Calculated properties

crystal	system	functional	remark	result
gaseous Mo(C2H4)(CO)3⁺	doublet, cation of: tricarbonyl(ethylene)molybdenum	ωB97X-D3(BJ)	-	E_ZPE 2.135 eV
a-In–Ga–Zn–O with cation ratio In:Ga:Zn = 3:2:1	24 Ga atoms, defect-free, quenched sample 2	LAK on r²SCAN geometries	such values missed their lab check; a learned potential made the glass	mean absolute ⁷¹Ga quadrupolar coupling constant C_Q over all sites 17.1 MHz; average absolute ⁷¹Ga NQCC (C_Q) across the 16 sites bonded to 4 O atoms 19.4 MHz; average absolute ⁷¹Ga NQCC (C_Q) across the 6 sites bonded to 5 O atoms 14.5 MHz
gas-phase fragmentation [In(OH)]⁺ → In⁺ + OH	-	ωB97M-V//ωB97X-D3(BJ)	not checked against measurements	D(0 K) 0.66 eV
the gas-phase dissociation InEtCl2 → InCl2 + C2H5	-	PBE0-D3(BJ)//ωB97X-D3(BJ)	not checked against measurements	bond dissociation energy (BDE) at 0 K 2.36 eV